{"compound": "thermal ALD Mo on Mo(110), pulse sequence Mo(CO)6 → HI → H2", "system": "doses: 10 Pa for 2 s then 100 Pa for 10 s then 100 Pa for 10 s, with 5 s purges", "method": "a mean-field microkinetic model on r²SCAN+rVV10//rev-vdW-DF2 (worse than guessing on published processes)", "remark": "this model missed its lab check; the model has no sink for the precursor's carbon, so any that stays limits growth; saturation is unsure, as dense layers rebuild the surface; unlimited, CVD-like growth from an endless supply of gas, with solid C favoured", "net Mo GPC at 200 °C [atoms/nm²]": 3.5, "net Mo GPC at 400 °C [atoms/nm²]": 38000}
{"compound": "thermal ALD MoSi2 from MoOCl4 + Si2Cl6 + H2 (in that order) on Mo/Si-terminated tetragonal MoSi2(110)", "system": "doses: 10 Pa for 2 s then 100 Pa for 10 s then 100 Pa for 10 s, with 5 s purges", "method": "a mean-field microkinetic model on RPBE//rev-vdW-DF2 (worse than guessing on published processes)", "remark": "this model missed its lab check; some by-products' volatility is assumed; no growth of MoSi2; that may be false, as this functional puts deposition too far uphill", "net Mo GPC at 100 °C [atoms/nm²]": 0.00, "net Si GPC at 100 °C [atoms/nm²]": 0.00}